an additional CH₃ on Ir(211) already covered with 8.2 CH₃/nm² (1.09 nm² surface supercell) was studied in rev-vdW-DF2, where its shortest bond from adsorbate C to surface Ir equals 2.08 Å and its longest C-H bond length within the adsorbate equals 1.10 Å.